DFT results

PBEsol run on wurtzite aluminium nitride, gold in an interstitial position (Au_i), in the lowest form on its migration path (remark: a rival form or path lies close; not checked against measurements) finished: lowest diagonal component of the elastic dipole tensor in its principal axes, for charge state -1 and a Fermi level at the valence band edge (positive if it swells the crystal) = 24.7 eV, middle principal elastic dipole moment at charge -1, Fermi level at VBM (sign convention: positive expands the crystal) = 28.7 eV, largest principal value of the elastic dipole tensor in charge state -1 with the Fermi level at the VBM (positive for lattice expansion) = 35.4 eV
DD-r2SCAN run on 3C-SiC [F-43m], B on C's site next to B on Si's site, in its lowest form at each charge (remark: not checked against measurements) finished: lowest diagonal component of the elastic dipole tensor in its principal axes, for charge state -1 and a Fermi level at the valence band edge (positive if it swells the crystal) = -2.4 eV, middle principal elastic dipole moment at charge -1, Fermi level at VBM (sign convention: positive expands the crystal) = -0.6 eV, largest principal value of the elastic dipole tensor in charge state -1 with the Fermi level at the VBM (positive for lattice expansion) = -0.6 eV
r2SCAN run on monoclinic hafnium dioxide, tin–fluorine complex (Sn_Hf–F_O), in its lowest form at each charge (remark: not checked against measurements) finished: lowest diagonal component of the elastic dipole tensor in its principal axes, for charge state +1 and a Fermi level at the valence band edge (positive if it swells the crystal) = -4.6 eV, middle principal elastic dipole moment at charge +1, Fermi level at VBM (sign convention: positive expands the crystal) = 2.0 eV, largest principal value of the elastic dipole tensor in charge state +1 with the Fermi level at the VBM (positive for lattice expansion) = 2.9 eV